ordered Ge0.5Si2.5N4 (I-4) / GW (G₀W₀@r2SCAN) / calculated widest gap near the Fermi level 5.459 eV / calculated gap between filled and empty levels 5.459 eV